Crystal, Space group, Case, Functional, Remark, Computed VBM–CBM gap [eV]
CuAgN2C2O2, "C2/m, No. 12", -, LDA, -, 1.51
CaCd2Zn2Te5, "R3m, No. 160", uniaxial [0001] strain of -1.5%, PBEsol, -, 0.70
Ga3AlPAs3, R3m, "+2.4% biaxial strain in the (11-20) plane, other dimensions held", DD-r2SCANH, -, 1.41
MgAg2GeSe4, "I-42m, No. 121", -, evGW@r2SCAN, -, 1.48
Ti2CuPd5, I4/mmm, -, LDA, -, 0.00
In2Te5, "I4/m, No. 87", -, HSE06, -, 1.71
Be2Zn3Se3TeS, "Cm, No. 8", -, HSE06, -, 2.98
BaCaZnSn, "F-43m, No. 216", -, vdW-DF-cx, doubtful: the gap is so narrow that the bands may be crossed or inverted, 0.05
Zr4PdAg, "Cmmm, No. 65", -, HSE06, -, 0.00
MgHg3ZnTe5, "R3m, No. 160", -, SOGGA11, -, 0.54
Cd6TiO8, "Fm-3m, No. 225", -, r2SCAN, -, 0.82
Y4Se3O4, "Amm2, No. 38", -, r2SCAN+D3(BJ)-ATM, "doubtful: the k-mesh, or the interpolation on it, may be too coarse", 1.34